DFT results

BaCuSnSb (Cmcm) was studied in PBEsol, where its elastic Debye temperature equals 211.6 K.
Within PBEsol, Ga3BN2P2 (P3m1) is found to have an elastic Debye temperature of 551.4 K.
Within MACE-MPA-0 (machine-learned potential), CaPbSn2TeS3 (C2/m) is found to have an elastic Debye temperature of 226.5 K.
Within PET-OMAD-S (machine-learned potential), WInO4 (Pmmm) is found to have an elastic Debye temperature of 444.9 K.
Ta2MoZnGa (Pmc21) was studied in PET-OMAD-S (machine-learned potential), where its elastic Debye temperature equals 368.2 K.
InSnO2 (C2/m) was studied in r2SCAN, where its elastic Debye temperature equals 351.6 K.
Within PBEsol, TeSeO4 (C2221) is found to have an elastic Debye temperature of 268.5 K.
Within HSE06, Ba2SrCaP2O (Immm) is found to have an elastic Debye temperature of 311.4 K.